Calculated properties

lutetium scandate (space group R3m); PBEsol; wavenumber of the lowest-lying optical phonon at the Brillouin zone centre (negative if imaginary) 120.9 1/cm; mean clamped-ion dielectric constant 4.313; orientationally averaged refractive index in the long-wavelength limit 2.077; optical anisotropy Δn (ne − no) -0.005
Sn2Fe3Ti3 (space group P-6m2); MACE-MPA-0 (machine-learned potential); wavenumber of the lowest-lying optical phonon at the Brillouin zone centre (negative if imaginary) 67.48 1/cm
Ga6Hf2C (space group Fm-3m); PBEsol; wavenumber of the lowest-lying optical phonon at the Brillouin zone centre (negative if imaginary) -179.9 1/cm
Pb6SnS7 (space group R-3); PET-OMAD-S (machine-learned potential); wavenumber of the lowest-lying optical phonon at the Brillouin zone centre (negative if imaginary) 44.47 1/cm
w-aluminum nitride; RPBE+D4; wavenumber of the lowest-lying optical phonon at the Brillouin zone centre (negative if imaginary) 233.6 1/cm; mean clamped-ion dielectric constant 4.469 [expt.: electronic permittivity 4.6]
Cd2KRbF6 (space group Fm-3m); PBE; wavenumber of the lowest-lying optical phonon at the Brillouin zone centre (negative if imaginary) -80.24 1/cm; mean clamped-ion dielectric constant 2.355; orientationally averaged refractive index in the long-wavelength limit 1.535; optical anisotropy Δn (ne − no) 0.000
NaNbS2 (space group P63/mmc), +3% biaxial strain in the (10-10) plane; r2SCAN; wavenumber of the lowest-lying optical phonon at the Brillouin zone centre (negative if imaginary) 46.81 1/cm
InCu7O4 (space group P2/m); SevenNet-l3i5 (machine-learned potential); wavenumber of the lowest-lying optical phonon at the Brillouin zone centre (negative if imaginary) 49.01 1/cm